Calculated properties

r2SCAN meta-GGA run on Ta2Nb3Mo3 (space group Immm) finished: shear modulus = 66.5 GPa, Young's modulus = 181 GPa, Poisson ratio = 0.36, density = 11.3 g/cm³, hydrostatic bulk modulus = 213 GPa, universal anisotropy index = 1.1
r2SCAN meta-GGA run on TmNiGa (space group Pnma) finished: shear modulus = 32.8 GPa, Young's modulus = 89.2 GPa, Poisson ratio = 0.36, density = 9.66 g/cm³, hydrostatic bulk modulus = 106 GPa, universal anisotropy index = 1.2
r2SCAN meta-GGA run on AgTa4S8 (space group P63/mmc) finished: electrons per atom (filled shells, Ag 4d) = 9.8, band centre from the Fermi level (filled shells, Ag 4d) = -3.84 eV, electrons per atom (filled shells, Ta 5d) = 3.9, electrons per atom (filled shells, S 3p) = 4.5, band centre from the Fermi level (filled shells, S 3p) = -3.64 eV
r2SCAN + SOC run on Y11Ta5O28 (space group Pm) finished: valence spin splitting = 0.00 meV, conduction spin splitting = 15 meV, conduction spin splitting coefficient α = 0.21 eV Å
r2SCAN+U run on CdInPuCl6 (space group P-31c) finished: field gradient Vzz (Cl) = -6.08 ×10²¹ V/m², field gradient's asymmetry (Cl) = 0.56, quadrupole coupling size (Cl) = 12.0 MHz, highest NQR line (Cl) = 6.31 MHz
HSE06 hybrid DFT run on FeV4O12 (space group P1) finished: theoretical band gap = 2.71 eV
r2SCAN meta-GGA run on NiPtP (space group Pmn21) finished: states at Fermi level with spin-orbit coupling = 0.40 per eV per atom, cohesive energy with spin-orbit coupling = 4.79 eV/atom
r2SCAN+rVV10 run on PbPuBr6 (space group C2/m) finished: nearest neighbours (Pu–Br) = 2.74 Å, nearest neighbours (Pb–Br) = 3.00 Å